Calculated properties

VASP (HSE06) predicts that NV⁻ + 3 Si(cap) in a diamond host with lattice strain (+1.2%, +1.2%, 0%) has a zero-field splitting parameter D of 2735 MHz, a zero-field splitting parameter E of 6.04 MHz, an isotropic ¹³C hyperfine coupling constant A<sub>iso</sub> at C1 of 97.0 MHz and an anisotropic component b of the hyperfine interaction with ¹³C at C1 of 28.2 MHz.
Our DFT code (PBE, 216 sites) gives VV⁰ in 3C-SiC with back Sn at (−2, −2, −0.5)% strain a zero-field splitting parameter D of 1177 MHz and an anisotropic component b of the hyperfine interaction with ¹³C at C1 of 17.9 MHz.